| Crystal | System | Functional | Remark | ε(+1/0) − E_VBM, Si [eV] | ε(0/-1) − E_VBM, Si [eV] |
|---|---|---|---|---|---|
| Pt at the Si site with added H near the SiO2/Si(001) interface, interface structure 3 | distance from interface 1 into the Si: 3.4 Å | TASK | one site in one model; the passivant doesn't stay bonded at the defect; not checked against measurements | 0.06 | 0.35 |